Calculated properties

At the DD-PBE0 level, interstitial oxygen in low-density amorphous InGaZnO₄ (5.53 g/cm³) (at a site where it rests at charge 0 as a peroxide ion, with O bonded to Zn at 2.06 Å, Ga at 2.23 Å, In at 2.43 Å, and O bonded to Zn at 2.03 Å, In at 2.19 Å, Fermi level at the conduction band minimum, against ½O2) (remark: a learned potential made the glass; not checked against measurements, and a related check on crystals missed; a single hole may be bound too weakly; one site in one model) shows a formation energy in charge state -1 of -0.57 eV. At the r2SCAN+rVV10//rev-vdW-DF2 level, N(ads) on Ru(0001) predosed with F to 11.8 atoms per nm² (cell cross-section 1.02 nm^2) (remark: the same calculation in rev-vdW-DF2 missed its lab check on clean surfaces) shows an E_form using NH₃ gas and H₂ gas as references of 0.93 eV and a weakening of adsorption relative to the clean surface (positive if weaker) of 1.31 eV. According to r2SCAN+rVV10//rev-vdW-DF2, MoOCp adsorbed on Mo(111) (remark: the same calculation in rev-vdW-DF2 missed its lab check) has a formation energy referenced to solid Mo and gas-phase CH₄, H₂O and H₂ of 2.74 eV.